DFT results

With DFT (r2SCAN), we obtain for intermetallic PtCu₂Au (space group Cmmm) a Vzz at the Cu nucleus of -1.21 ×10²¹ V/m², a ηQ(Cu) of 0.36, a magnitude of e²qQ/h at the Cu site of 6.44 MHz and a highest nuclear quadrupole resonance frequency of copper of 3.29 MHz.

With DFT (r2SCAN), we obtain for intermetallic MgIn₆Ga (space group P4/mmm) a density of states at the Fermi level of 0.34 per eV per atom.

With r2SCAN+rVV10, we obtain for Na₂CdSnSe₂S₂ (space group C2) an E_form of -0.9 eV/atom.

With DFT (r2SCAN), we obtain for intermetallic La₂Mg₅Ag₅ (space group Pmmm) a real part of the dielectric constant at a wavelength of 633 nm of -12 and an imaginary permittivity ε″ at 633 nm of 12.

Calculations on Hf₂TiNiCu₂Al₃ (space group Amm2) with DFT (r2SCAN) yield a Vzz at the Hf nucleus of -15.7 ×10²¹ V/m², a ηQ(Hf) of 0.59, a magnitude of e²qQ/h at the Hf site of 1281 MHz, a highest nuclear quadrupole resonance frequency of hafnium of 264 MHz, a Vzz at the Ti nucleus of -3.60 ×10²¹ V/m² and a ηQ(Ti) of 0.48.

Calculations on C₆H₈NNaO₅ (space group Ima2) with r2SCAN+rVV10 yield a minimum oxygen–hydrogen bond distance d_min of 0.98 Å, a minimum carbon–hydrogen bond distance d_min of 1.08 Å, a minimum oxygen–nitrogen bond distance d_min of 1.24 Å, a minimum carbon–oxygen bond distance d_min of 1.30 Å, a first-neighbor distance r(C–C) of 1.37 Å and a minimum sodium–oxygen bond distance d_min of 2.32 Å.

With r2SCAN+rVV10, we obtain for Y6Sn2TeSe3 (space group C2/m) a mean ε2 over 800–2500 nm (interband only, no Drude term) of 11.

Calculations on YRh6Si4 (space group P-6m2) with DFT (r2SCAN) yield a per-atom electron population of the occupied Y(4d) states of 2.0, a mean energy of the filled yttrium 4d states measured from the Fermi level of -3.03 eV, a per-atom electron population of the occupied Rh(4d) states of 8.4, a mean energy of the filled rhodium 4d states measured from the Fermi level of -3.06 eV, a per-atom electron population of the occupied Si(3p) states of 2.7 and a mean energy of the filled silicon 3p states measured from the Fermi level of -4.37 eV.

With DFT (r2SCAN), we obtain for intermetallic Ti₂Mn₃Co (space group R-3m) a reflectance at 450 nm of 53 %, a reflectance at 550 nm of 55 %, a reflectance at 633 nm of 59 % and a reflectance at 650 nm of 59 %.

With DFT (r2SCAN), we obtain for yttrium ruthenium germanide (Y₄Ru₇Ge₆) (space group Im-3m) a color coordinate L* of 78, a CIELAB a* of 5, a CIE 1976 b* coordinate of 3 and a C* (CIELAB color) of 6.

With DFT (r2SCAN), we obtain for intermetallic Cr₃RuIr₄ (space group Pmma) a DOS at EF with SOC of 0.69 per eV per atom and a cohesion energy calculated with SO coupling of 5.49 eV/atom.

Calculations on thallium chromium uranium chloride (Tl₂CrUCl₈) (space group P-1) with hybrid DFT (HSE06) yield a computed energy band gap of 2.5 eV.

Calculations on Ba₂TiSi₂O₈ (space group P4bm) with r2SCAN shifted to the HSE06 gap yield a static refractive index n(0) of 1.75, an electronic dielectric constant of 3.05, a refractive index at 589 nm of 1.77, a Δn (long-wavelength limit) of 0.054, a birefringence value (Δn) at λ = 589 nm of 0.056 and an Abbe no. of 52. In the lab, it shows a refractive index of 1.775 (fresnoite) and a size of the birefringence of 0.01 (fresnoite, single crystal, at 589 nm, synthetic).

Calculations on Rb₂PuI₄Br₂ (space group C2/m) with r2SCAN+rVV10 yield an effective mass of electrons at an angle of 2° to the crystallographic a axis of 19 m_e.

With DFT (r2SCAN), we obtain for intermetallic Ca₃Ni₄Sn₄ (space group I-43m) a ħω_p of 2.68 eV, a Fermi velocity vF (rms) of 2.84 ×10⁵ m/s, a λ × ρ0 of 26.3 ×10⁻¹⁶ Ω m² and a degree of spin polarization of the current of 82 %.

With r2SCAN+rVV10, we obtain for BiSAt (space group P2₁/m) an average Bader volume of Bi of 24.5 Å³, an average Bader volume of S of 33.2 Å³ and an average Bader volume of At of 49.3 Å³.